First-principles data

Q: What does PBEsol give for SrRu2O6 in P-31m (+1.5% shear strain between [1-100] and [0001])?
A: The E(ε) − E(0) is 0.360 meV/atom and the shear stress is 0.572 GPa.

Task: estimate the HISS result for ScYSbAsO<sub>8</sub> in #119.
Answer: volume per atom 13 Å^3/atom

Q: What does LDA give for Nb2GaAl3 in R-3m (at 9 GPa)?
A: The volume per atom is 14 Å^3/atom.

Task: estimate the MACE-MPA-0+D3(BJ) (machine-learned potential) result for Zn<sub>3</sub>Hg<sub>2</sub>MgS<sub>6</sub> in #156.
Answer: shear modulus (VRH average) 19.78 GPa, polycrystalline Young's modulus (Hill) 53.90 GPa, elastic stiffness constant C<sub>11</sub> 90.83 GPa, elastic stiffness constant C<sub>12</sub> 53.39 GPa, elastic stiffness constant C<sub>13</sub> 44.93 GPa and elastic stiffness constant C<sub>33</sub> 120.9 GPa